First-principles data

* C on O's site in a stack of amorphous Al2O3 between Ru(0001) electrodes, 8.7 Å from the electrode's outer plane at interface 1, in the amorphous Al2O3, at a site bonded to 3 Al, 10.5×10¹³ per cm²: r2SCAN (remark: one site in one model; the defect moves or rebonds away from this site; includes another atom's leaving its site; includes a wider rearrangement of the stack; not checked against measurements) formation energy for an electron chemical potential equal to the electrode Fermi level, using graphite and gas-phase O$_{2}$ molecules as references 7.40 eV